Q: What does r²SCAN give for triclinic H$_6$SrTi$_2$ (P$\bar{1}$)?
A: The mass per unit volume is 3.28 g cm⁻³, the E$_{compound}$ − E$_{competing}$ phases is 52 meV atom⁻¹, the cohesive energy of the solid is 3.33 eV/atom and the DOS at E$_F$ is 0.19 per eV per atom.

Task: estimate the r²SCAN result for rhombohedral Sc$_6$Si (R$\bar{3}$).
Answer: mass per unit volume 2.89 g cm⁻³, cohesive energy of the solid 4.17 eV/atom and DOS at E$_F$ 0.303 per eV per atom

Q: What does r²SCAN give for RbKPt (P63/mmc)?
A: The mass per unit volume is 5.61 g cm⁻³, the E$_{compound}$ − E$_{competing}$ phases is 149 meV atom⁻¹ and the cohesive energy of the solid is 2.44 eV/atom.

Q: What does r²SCAN+rVV10 give for Bi2SiSe5 (R-3m)?
A: The mass per unit volume is 6.25 g cm⁻³, the E$_{compound}$ − E$_{competing}$ phases is 249 meV atom⁻¹, the cohesive energy of the solid is 3.14 eV/atom and the DOS at E$_F$ is 0.13 per eV per atom.

Q: What does r²SCAN give for tetragonal MoNb$_2$O$_6$ (P4$_2$/n)?
A: The mass per unit volume is 5.96 g cm⁻³, the E$_{compound}$ − E$_{competing}$ phases is 24 meV atom⁻¹ and the cohesive energy of the solid is 6.52 eV/atom.

Q: What does r²SCAN+rVV10 give for monoclinic BrO$_6$P$_2$Pm (P2$_1$/c)?
A: The mass per unit volume is 3.97 g cm⁻³ and the E$_{compound}$ − E$_{competing}$ phases is 29 meV atom⁻¹.

Task: estimate the r²SCAN+rVV10 result for orthorhombic Ca$_2$S$_4$Sn (Fddd).
Answer: mass per unit volume 2.94 g cm⁻³ and cohesive energy of the solid 4.44 eV/atom
Experimentally, Ca2S4Sn (orthorhombic, Pnma) has a density of 2.9256 g/cm³ (calculated from X-ray cell).

Q: What does r²SCAN give for orthorhombic Al$_2$N$_4$NiZr (Pmn2$_1$)?
A: The mass per unit volume is 4.63 g cm⁻³, the E$_{compound}$ − E$_{competing}$ phases is 212 meV atom⁻¹ and the cohesive energy of the solid is 5.72 eV/atom.

Q: What does r²SCAN give for monoclinic Ag$_3$GeO$_5$Sc (Cc)?
A: The mass per unit volume is 6.63 g cm⁻³, the E$_{compound}$ − E$_{competing}$ phases is 31 meV atom⁻¹ and the cohesive energy of the solid is 4.64 eV/atom.

Q: What does r²SCAN give for Ti5FeSb3 (P63/mcm)?
A: The mass per unit volume is 6.94 g cm⁻³, the cohesive energy of the solid is 4.48 eV/atom and the DOS at E$_F$ is 0.70 per eV per atom.

Q: What does r²SCAN+rVV10 give for triclinic Cu$_2$FP (P$\bar{1}$)?
A: The mass per unit volume is 5.43 g cm⁻³, the E$_{compound}$ − E$_{competing}$ phases is 89 meV atom⁻¹, the cohesive energy of the solid is 4.00 eV/atom and the DOS at E$_F$ is 0.23 per eV per atom.

Q: What does r²SCAN+rVV10 give for triclinic CoMo$_3$Te$_4$ (P$\bar{1}$)?
A: The mass per unit volume is 7.57 g cm⁻³, the E$_{compound}$ − E$_{competing}$ phases is 73 meV atom⁻¹ and the cohesive energy of the solid is 4.31 eV/atom.

Q: What does r²SCAN give for Ba2CuN2 (I4/mmm)?
A: The mass per unit volume is 5.66 g cm⁻³, the cohesive energy of the solid is 3.98 eV/atom and the DOS at E$_F$ is 0.304 per eV per atom.

Q: What does r²SCAN+rVV10 give for tetragonal BiTa$_2$V (P4$_2$/mmc)?
A: The mass per unit volume is 14.30 g cm⁻³, the E$_{compound}$ − E$_{competing}$ phases is 249 meV atom⁻¹, the cohesive energy of the solid is 5.84 eV/atom and the DOS at E$_F$ is 0.29 per eV per atom.

Q: What does r²SCAN give for monoclinic AlGa$_2$Ho$_4$Si$_2$ (C2/m)?
A: The mass per unit volume is 7.66 g cm⁻³, the E$_{compound}$ − E$_{competing}$ phases is 33 meV atom⁻¹ and the DOS at E$_F$ is 0.54 per eV per atom.

Task: estimate the r²SCAN result for orthorhombic O$_4$PdRu$_2$ (Pmn2$_1$).
Answer: mass per unit volume 7.83 g cm⁻³, E$_{compound}$ − E$_{competing}$ phases 52 meV atom⁻¹, cohesive energy of the solid 4.98 eV/atom and DOS at E$_F$ 0.51 per eV per atom

Q: What does r²SCAN give for ZnScN (Amm2)?
A: The mass per unit volume is 5.29 g cm⁻³, the E$_{compound}$ − E$_{competing}$ phases is 93 meV atom⁻¹, the cohesive energy of the solid is 4.79 eV/atom and the DOS at E$_F$ is 0.14 per eV per atom.

Q: What does r²SCAN+rVV10 give for orthorhombic Cu$_5$S$_4$Y (Pnma)?
A: The mass per unit volume is 5.31 g cm⁻³, the E$_{compound}$ − E$_{competing}$ phases is 42 meV atom⁻¹ and the cohesive energy of the solid is 4.47 eV/atom.

Task: estimate the r²SCAN result for triclinic Ge$_3$MoO$_9$ (P1).
Answer: mass per unit volume 5.12 g cm⁻³ and cohesive energy of the solid 5.06 eV/atom

Task: estimate the r²SCAN result for TiMo6Co (R-3m).
Answer: mass per unit volume 9.38 g cm⁻³, E$_{compound}$ − E$_{competing}$ phases 72 meV atom⁻¹, cohesive energy of the solid 5.43 eV/atom and DOS at E$_F$ 0.46 per eV per atom

Q: What does PBEsol give for orthorhombic CoP?
A: The mass per unit volume is 6.75 g cm⁻³ and the DOS at E$_F$ is 0.50 per eV per atom.
As measured, CoP (Pnma) has a density of 6.24 g/cm³ (MnP type).

Q: What does r²SCAN+rVV10 give for LaTiAs2 (Pnma)?
A: The mass per unit volume is 6.09 g cm⁻³, the E$_{compound}$ − E$_{competing}$ phases is 96 meV atom⁻¹, the cohesive energy of the solid is 5.18 eV/atom and the DOS at E$_F$ is 0.46 per eV per atom.

Task: estimate the r²SCAN result for orthorhombic Si$_5$Sn (Imm2).
Answer: mass per unit volume 3.23 g cm⁻³, E$_{compound}$ − E$_{competing}$ phases 75 meV atom⁻¹ and cohesive energy of the solid 4.36 eV/atom

Task: estimate the r²SCAN+U result for rhombohedral Ba$_3$Ni$_2$O$_9$Se (R3m).
Answer: mass per unit volume 6.28 g cm⁻³